{"formula": "NiAs-type BaO", "sg": "P63/mmc", "case": "started as P63/mmc", "xc": "PET-MAD-S 1.6 (machine-learned potential)", "total energy with respect to the NaCl-type structure [meV per atom]": 21.37}
{"formula": "TiN", "sg": "P-6m2, No. 187", "xc": "RPA@PBEsol", "remark": "doubtful: it includes the strain energy of another functional's geometry", "total energy with respect to the NaCl-type structure [meV per atom]": 358.9}
{"formula": "CsCl-type SrTe", "sg": "Pm-3m", "xc": "r²SCAN", "total energy with respect to the NaCl-type structure [meV per atom]": 269.9}
{"formula": "SrO", "sg": "P63/mmc, No. 194", "case": "starting from the P63/mmc structure", "xc": "WC", "total energy with respect to the NaCl-type structure [meV per atom]": 91.33}